Relaxed structures from a DFT study of these cases:
- H2O adsorbed on a full inhibitor layer of butanethiol (bound by BuSH → C4H9S* + ½ H2; 5.4 per nm²) on bare Pt(111)
- the reaction C4H9S* + H2O → BuSH + OH* at a full inhibitor layer of butanethiol (bound by BuSH → C4H9S* + ½ H2; 5.4 per nm²) on bare Pt(111)

They can include metastable forms and reference structures, such as a clean host or a free molecule. Learned potentials proposed many of the starting structures, and made any amorphous part.

A slab (C32H73OPt100S8), relaxed in r2SCAN+rVV10 with the first 50 atoms held:
214
Lattice="13.878 0 0 -6.939 12.0187 0 0 0 30" pbc="T T F"
Pt 0 1.602 6
Pt 2.776 1.602 6
Pt 5.551 1.602 6
Pt 8.327 1.602 6
Pt 11.102 1.602 6
Pt -1.388 4.006 6
Pt 1.388 4.006 6
Pt 4.163 4.006 6
Pt 6.939 4.006 6
Pt 9.715 4.006 6
Pt -2.776 6.41 6
Pt 0 6.41 6
Pt 2.776 6.41 6
Pt 5.551 6.41 6
Pt 8.327 6.41 6
Pt -4.163 8.814 6
Pt -1.388 8.814 6
Pt 1.388 8.814 6
Pt 4.163 8.814 6
Pt 6.939 8.814 6
Pt -5.551 11.217 6
Pt -2.776 11.217 6
Pt 0 11.217 6
Pt 2.776 11.217 6
Pt 5.551 11.217 6
Pt 1.388 0.801 8.266
Pt 4.163 0.801 8.266
Pt 6.939 0.801 8.266
Pt 9.715 0.801 8.266
Pt 12.49 0.801 8.266
Pt 0 3.205 8.266
Pt 2.776 3.205 8.266
Pt 5.551 3.205 8.266
Pt 8.327 3.205 8.266
Pt 11.102 3.205 8.266
Pt -1.388 5.609 8.266
Pt 1.388 5.609 8.266
Pt 4.163 5.609 8.266
Pt 6.939 5.609 8.266
Pt 9.715 5.609 8.266
Pt -2.776 8.012 8.266
Pt 0 8.012 8.266
Pt 2.776 8.012 8.266
Pt 5.551 8.012 8.266
Pt 8.327 8.012 8.266
Pt -4.163 10.416 8.266
Pt -1.388 10.416 8.266
Pt 1.388 10.416 8.266
Pt 4.163 10.416 8.266
Pt 6.939 10.416 8.266
Pt -1.354 2.37 10.473
Pt 4.144 2.384 10.475
Pt 6.986 2.415 10.539
Pt -2.766 4.797 10.493
Pt 0.045 4.785 10.477
Pt 2.78 4.811 10.51
Pt 5.564 4.814 10.496
Pt 8.331 4.801 10.52
Pt 1.431 7.21 10.478
Pt 6.912 7.224 10.531
Pt 9.713 7.206 10.494
Pt -0.013 9.568 10.488
Pt 8.314 9.587 10.505
Pt -4.16 12.005 10.51
Pt -1.398 11.977 10.473
Pt 1.408 12.013 10.483
Pt 4.174 11.976 10.521
Pt 6.932 12 10.513
Pt 9.713 2.439 10.57
Pt -1.429 7.212 10.557
Pt 2.832 9.622 10.565
Pt 1.408 2.383 10.687
Pt 4.186 7.218 10.686
Pt -2.787 9.612 10.653
Pt 5.566 9.61 10.73
Pt 5.57 1.566 12.665
Pt 11.106 1.57 12.7
Pt 4.157 3.937 12.694
Pt -1.317 3.96 12.676
Pt 8.355 6.29 12.707
Pt 0.02 6.414 12.704
Pt 1.382 8.79 12.74
Pt -0.046 11.148 12.709
Pt -5.543 11.172 12.708
Pt -2.67 6.373 12.837
Pt -4.094 8.769 12.828
Pt 0.056 1.592 12.907
Pt 2.786 1.56 12.948
Pt 8.308 1.562 12.884
Pt 1.419 3.93 12.939
Pt 6.949 3.908 12.855
Pt 9.805 3.903 12.936
Pt 2.815 6.415 12.892
Pt 5.545 6.392 12.928
Pt 6.876 8.851 12.947
Pt -2.76 11.138 12.914
Pt 2.746 11.15 12.868
Pt -1.34 8.774 12.972
Pt 5.535 11.173 12.981
Pt 4.117 8.795 13.134
S 8.378 8.124 14.485
S 8.589 0.112 14.63
S 1.653 5.464 14.622
S 3.488 0.329 14.732
S 12.815 0.682 14.657
S 5.995 4.906 14.652
S 10.454 5.252 14.681
O -1.148 8.755 14.968
H 5.726 1.204 15.109
H -1.449 3.88 15.142
H -0.192 8.803 15.113
S 3.67 8.875 15.355
H 10.152 1.707 15.517
H 3.526 4.199 15.482
H -6.297 11.262 15.61
C 4.798 1.199 15.691
H 8.154 4.631 15.667
C -2.001 4.658 15.684
H 5.585 7.468 15.73
H -4.486 9.971 15.679
H 4.447 2.232 15.778
H -1.348 5.53 15.791
C 9.677 0.82 15.936
C 2.845 4.927 15.921
H -3.07 7.885 15.886
C 0.109 0.123 15.97
C 7.245 5.137 15.988
C -4.888 9.008 16.001
H 10.441 0.062 16.119
H 0.83 0.938 16.083
H 7.467 6.202 16.084
H 5.952 9.157 16.061
H 3.406 5.837 16.159
C 5.202 8.373 16.206
C -3.823 8.135 16.64
H 8.122 9.154 16.649
H 1.6 3.447 16.848
H 7.977 1.736 16.868
H 10.7 3.301 16.857
H -1.517 11.576 16.93
H 6.326 3.508 17.034
C 11.358 4.161 17.022
H 9.605 7.196 16.986
C 4.985 0.555 17.053
C 2.094 4.388 17.121
H 5.612 11.022 17.121
C 8.833 1.117 17.168
H 0.883 11.232 17.23
C 6.263 11.895 17.249
C 6.678 4.524 17.258
H 12.534 0.727 17.435
H 1.298 5.089 17.396
H -2.666 9.754 17.41
H -0.748 3.032 17.487
H 10.743 4.94 17.487
H -3.894 11.738 17.467
H 5.732 1.153 17.591
H 5.794 5.084 17.587
H -1.295 7.693 17.596
C 4.931 8.131 17.684
H 3.17 1.426 17.811
H 4.282 7.253 17.791
C -3.112 8.832 17.793
H 3.27 10.772 17.823
C 3.712 0.476 17.889
H 9.432 1.734 17.851
C 1.42 11.893 17.919
C -1.397 3.768 17.975
H 8.611 3.972 18.008
H 6.852 7.198 17.958
H 3.824 3.497 18.056
H 4.372 8.969 18.114
H -0.772 4.645 18.169
C 3.002 4.169 18.328
H -6.022 10.871 18.283
C 7.703 4.451 18.386
C -2.017 7.95 18.377
C 6.217 7.922 18.479
H 6.784 8.858 18.499
C -6.713 11.702 18.464
H 0.857 0.572 18.582
H 3.47 5.123 18.599
H -3.83 9.12 18.572
C 2.564 11.133 18.573
H 7.635 0.175 18.683
H 7.995 5.462 18.69
H -2.43 7.019 18.776
H 11.355 2.31 19.122
H 2.2 10.261 19.12
H -1.481 8.451 19.186
C 3.997 0.161 19.349
H 6.947 2.641 19.302
H 1.768 2.659 19.278
C 11.953 3.211 19.289
H 3.111 11.769 19.274
H -2.383 11.245 19.443
C 2.243 3.613 19.525
C 7.175 3.673 19.583
H 5.716 10.589 19.633
C 6.371 11.457 19.74
H 4.595 0.953 19.81
H 11.314 3.94 19.795
H 1.453 4.301 19.838
H 3.076 0.058 19.928
H 5.426 6.491 19.899
C 5.955 7.448 19.901
H 12.678 0.298 19.974
H -1.112 2.949 19.97
H 6.255 4.119 19.97
H 2.902 3.444 20.379
H 7.901 3.643 20.398
H 5.333 8.164 20.445
H 6.882 7.316 20.462
H 7.027 11.28 20.594
